{"formula": "cubic ZrN", "sg": "Fm-3m", "case": "one P atom captured by the Zr monovacancy", "xc": "PBEsol on rescaled r²SCAN geometries", "remark": "not checked against measurements", "log₁₀(N_vac/N_host) for a trapped P fraction of 0.5 at T = 100 °C": -41.5, "log₁₀(N_vac/N_host) for a trapped P fraction of 0.5 at T = 400 °C": -23.3, "log₁₀(N_vac/N_host) for a trapped P fraction of 0.5 at T = 800 °C": -14.9}
{"formula": "Al", "sg": "Fm-3m", "case": "P trapped at a vacancy", "xc": "PBEsol on rescaled r²SCAN geometries", "remark": "not checked against measurements", "log₁₀(N_vac/N_host) for a trapped P fraction of 0.5 at T = 100 °C": -34.8, "log₁₀(N_vac/N_host) for a trapped P fraction of 0.5 at T = 400 °C": -19.7, "log₁₀(N_vac/N_host) for a trapped P fraction of 0.5 at T = 800 °C": -12.7}
{"formula": "IrO2", "sg": "P42/mnm", "case": "P trapped at a vacancy of Ir", "xc": "PBEsol on rescaled r²SCAN geometries", "remark": "not checked against measurements", "log₁₀(N_vac/N_host) for a trapped P fraction of 0.5 at T = 100 °C": -100.8, "log₁₀(N_vac/N_host) for a trapped P fraction of 0.5 at T = 400 °C": -56.0, "log₁₀(N_vac/N_host) for a trapped P fraction of 0.5 at T = 800 °C": -35.3}